First-principles data

Within r2SCAN+rVV10, Cs2BaNp2S7 (I4/mmm) is found to have an average Bader volume of Cs of 38.7 Å^3, an average Bader volume of Ba of 28.1 Å^3, an average Bader volume of Np of 17.8 Å^3 and an average Bader volume of S of 31.7 Å^3.